Simulation summary

| Compound | System | Functional | Remark | Site-averaged Ti polar displacement δa [Å] | Average polar displacement of Ti along b [Å] | Average Ti polar off-centering along c [Å] | P_ion (formal charges) [μC/cm²] |
|---|---|---|---|---|---|---|---|
| rutile TiO₂ with 2 Ti replaced by Al and 1 oxygen vacancy in a supercell of 8 formula units | lowest arrangement found, (100) film at -2% biaxial strain, space group P1, the ideal rutile cell's axes | PBEsol | not checked against measurements; undoped rutile TiO2 comes out much too soft; includes local shifts around the defects | 0.042 | 0.035 | 0.037 | 12.2 |